Zr3TaC2N2 in R-3m
functional: DFT-r2SCAN
average partial charge on zirconium by Bader partitioning: 2.01 e
average partial charge on tantalum by Bader partitioning: 1.99 e
average partial charge on carbon by Bader partitioning: -2.06 e
average partial charge on nitrogen by Bader partitioning: -1.94 e

SrCuInP2 in C2/m
functional: DFT-r2SCAN
average partial charge on strontium by Bader partitioning: 1.47 e
average partial charge on copper by Bader partitioning: 0.10 e
average partial charge on indium by Bader partitioning: 0.88 e
average partial charge on phosphorus by Bader partitioning: -1.23 e

ZrBi in Cmcm
functional: DFT-r2SCAN
average partial charge on zirconium by Bader partitioning: 1.14 e
average partial charge on bismuth by Bader partitioning: -1.14 e

Sc2CoCu in P4/mmm
functional: DFT-r2SCAN
average partial charge on scandium by Bader partitioning: 1.46 e
average partial charge on cobalt by Bader partitioning: -1.45 e
average partial charge on copper by Bader partitioning: -1.47 e

Li4Bi2O5 in P-1
functional: DFT-r2SCAN
average partial charge on lithium by Bader partitioning: 0.89 e
average partial charge on bismuth by Bader partitioning: 1.67 e
average partial charge on oxygen by Bader partitioning: -1.38 e

Rh4CuAl3 in Pmmm
functional: DFT-r2SCAN
average partial charge on rhodium by Bader partitioning: -1.61 e
average partial charge on copper by Bader partitioning: 0.18 e
average partial charge on aluminum by Bader partitioning: 2.08 e

RbMgTiBr6 in C2/c
functional: r2SCAN+U+rVV10
average partial charge on rubidium by Bader partitioning: 0.87 e
average partial charge on magnesium by Bader partitioning: 1.71 e
average partial charge on titanium by Bader partitioning: 1.82 e
average partial charge on bromine by Bader partitioning: -0.73 e

Pt3In8Ga in Pm-3m
functional: DFT-r2SCAN
average partial charge on platinum by Bader partitioning: -1.33 e
average partial charge on indium by Bader partitioning: 0.57 e
average partial charge on gallium by Bader partitioning: -0.54 e

YCrOSe2 in C2/m
functional: DFT-r2SCAN
average partial charge on yttrium by Bader partitioning: 2.12 e
average partial charge on chromium by Bader partitioning: 1.35 e
average partial charge on oxygen by Bader partitioning: -1.39 e
average partial charge on selenium by Bader partitioning: -1.04 e

YPtAl3 in I4mm
functional: DFT-r2SCAN
average partial charge on yttrium by Bader partitioning: 1.70 e
average partial charge on platinum by Bader partitioning: -3.76 e
average partial charge on aluminum by Bader partitioning: 0.69 e

6R-calcium disilicide
functional: DFT-r2SCAN
average partial charge on calcium by Bader partitioning: 1.36 e
average partial charge on silicon by Bader partitioning: -0.68 e

Sr5VN5 in Pbcm
functional: DFT-r2SCAN
average partial charge on strontium by Bader partitioning: 1.42 e
average partial charge on vanadium by Bader partitioning: 1.88 e
average partial charge on nitrogen by Bader partitioning: -1.79 e

Rb4Ce3BiTe8 in R-3m
functional: r2SCAN+rVV10
average partial charge on rubidium by Bader partitioning: 0.78 e
average partial charge on cerium by Bader partitioning: 1.72 e
average partial charge on bismuth by Bader partitioning: 0.92 e
average partial charge on tellurium by Bader partitioning: -1.15 e

CuGa2Se4 in I-42m
functional: DFT-r2SCAN
average partial charge on copper by Bader partitioning: 0.48 e
average partial charge on gallium by Bader partitioning: 1.06 e
average partial charge on selenium by Bader partitioning: -0.65 e

Ba4InTaO8 in Cmmm
functional: DFT-r2SCAN
average partial charge on barium by Bader partitioning: 1.55 e
average partial charge on indium by Bader partitioning: 1.93 e
average partial charge on tantalum by Bader partitioning: 2.96 e
average partial charge on oxygen by Bader partitioning: -1.39 e

Ba3HfIr2O9 in P63/mmc
functional: DFT-r2SCAN
average partial charge on barium by Bader partitioning: 1.61 e
average partial charge on hafnium by Bader partitioning: 2.65 e
average partial charge on iridium by Bader partitioning: 1.69 e
average partial charge on oxygen by Bader partitioning: -1.21 e

CsPdHBr6 in P-1
functional: r2SCAN+rVV10
average partial charge on cesium by Bader partitioning: 0.86 e
average partial charge on palladium by Bader partitioning: 0.70 e
average partial charge on hydrogen by Bader partitioning: 0.28 e
average partial charge on bromine by Bader partitioning: -0.31 e

ScPt in Cmcm
functional: DFT-r2SCAN
average partial charge on scandium by Bader partitioning: 1.66 e
average partial charge on platinum by Bader partitioning: -1.66 e

HfZr2Ni2Pd2As4 in Pm
functional: DFT-r2SCAN
average partial charge on hafnium by Bader partitioning: 1.69 e
average partial charge on zirconium by Bader partitioning: 1.67 e
average partial charge on nickel by Bader partitioning: -0.22 e
average partial charge on palladium by Bader partitioning: -0.48 e
average partial charge on arsenic by Bader partitioning: -0.91 e

Ca2NiPt4Sn3 in P-4m2
functional: DFT-r2SCAN
average partial charge on calcium by Bader partitioning: 1.44 e
average partial charge on nickel by Bader partitioning: 0.02 e
average partial charge on platinum by Bader partitioning: -1.12 e
average partial charge on tin by Bader partitioning: 0.53 e

Sc6Zn23Si in Fm-3m
functional: DFT-r2SCAN
average partial charge on scandium by Bader partitioning: 1.51 e
average partial charge on zinc by Bader partitioning: -0.31 e
average partial charge on silicon by Bader partitioning: -1.94 e

Sc3RuCu2 in Cmmm
functional: DFT-r2SCAN
average partial charge on scandium by Bader partitioning: 1.49 e
average partial charge on ruthenium by Bader partitioning: -1.89 e
average partial charge on copper by Bader partitioning: -1.30 e

KLiHfCl6 in P-31c
functional: r2SCAN+rVV10
average partial charge on potassium by Bader partitioning: 0.88 e
average partial charge on lithium by Bader partitioning: 0.91 e
average partial charge on hafnium by Bader partitioning: 2.52 e
average partial charge on chlorine by Bader partitioning: -0.72 e

U3Ga5 in Cmcm
functional: DFT-r2SCAN
average partial charge on uranium by Bader partitioning: 1.19 e
average partial charge on gallium by Bader partitioning: -0.72 e

BaCa2Au6 in Immm
functional: DFT-r2SCAN
average partial charge on barium by Bader partitioning: 1.36 e
average partial charge on calcium by Bader partitioning: 1.45 e
average partial charge on gold by Bader partitioning: -0.71 e

BaAgN in C2/m
functional: r2SCAN+rVV10
average partial charge on silver by Bader partitioning: -0.50 e
average partial charge on barium by Bader partitioning: 1.29 e
average partial charge on nitrogen by Bader partitioning: -0.79 e

Ba4Al3TiO4(PO4)4F4 in P-1
functional: DFT-r2SCAN
average partial charge on barium by Bader partitioning: 1.71 e
average partial charge on aluminum by Bader partitioning: 2.62 e
average partial charge on titanium by Bader partitioning: 2.40 e
average partial charge on phosphorus by Bader partitioning: 3.88 e
average partial charge on oxygen by Bader partitioning: -1.45 e
average partial charge on fluorine by Bader partitioning: -0.87 e

ZrFe4Al in F-43m
functional: DFT-r2SCAN
average partial charge on zirconium by Bader partitioning: 1.41 e
average partial charge on iron by Bader partitioning: -0.55 e
average partial charge on aluminum by Bader partitioning: 0.80 e

orthorhombic LaYO3 in Pnma
functional: DFT-r2SCAN
average partial charge on lanthanum by Bader partitioning: 2.10 e
average partial charge on yttrium by Bader partitioning: 2.20 e
average partial charge on oxygen by Bader partitioning: -1.43 e

Sc2CrRu3 in P63/mmc
functional: DFT-r2SCAN
average partial charge on scandium by Bader partitioning: 1.55 e
average partial charge on chromium by Bader partitioning: 0.37 e
average partial charge on ruthenium by Bader partitioning: -1.16 e

CuHg2GaSe4 in I-42m
functional: r2SCAN+rVV10
average partial charge on copper by Bader partitioning: 0.44 e
average partial charge on mercury by Bader partitioning: 0.41 e
average partial charge on gallium by Bader partitioning: 1.06 e
average partial charge on selenium by Bader partitioning: -0.58 e

CuNiSe2 in Pc
functional: DFT-r2SCAN
average partial charge on copper by Bader partitioning: 0.48 e
average partial charge on nickel by Bader partitioning: 0.46 e
average partial charge on selenium by Bader partitioning: -0.47 e